crystal  case  theory  aluminum–iodine distance for the bond that the reaction forms [Å]  Mayer bond order of the new Al–I bond made by the reaction
the product complex of the gas-phase ligand exchange Ta(CH3)3I2 + Al(CH3)3 → Ta(CH3)4I + Al(CH3)2I  singlet  ωB97X-D3(BJ)  2.62  0.64